formula & symmetry & case & functional & result \\
\hline
Si & - & (Pd$_{Si}$–H$_{i}$) defect complex, charge 0, C1 symmetry, atom: the defect's H, with 1 Pd and 1 Si as neighbours & r2SCAN & largest principal self-force constant with all other atoms frozen 10.2 eV/Å²; self-force constant along the middle principal axis with the rest of the lattice frozen 3.68 eV/Å²; on-site force constant along the softest direction (all other atoms fixed) 0.46 eV/Å²; ΔZPE (H − D, harmonic approximation) 54 meV \\
4H-SiC & P6$_3$mc, no. 186 & (N$_{C}$–O$_{C}$) defect complex, 4H polytype, charge +1, C1 symmetry, atom: the defect's O, with 3 Si as neighbours & r2SCAN & largest principal self-force constant with all other atoms frozen 18.9 eV/Å²; self-force constant along the middle principal axis with the rest of the lattice frozen 17.3 eV/Å²; on-site force constant along the softest direction (all other atoms fixed) 6.51 eV/Å² \\
alpha-quartz SiO2 & P3221 & Al on Si's site next to Mg on Si's site, charge -1, C1 symmetry, atom: the defect's Al, with 4 O as neighbours & r2SCAN & largest principal self-force constant with all other atoms frozen 42.8 eV/Å²; self-force constant along the middle principal axis with the rest of the lattice frozen 29.4 eV/Å²; on-site force constant along the softest direction (all other atoms fixed) 17.5 eV/Å² \\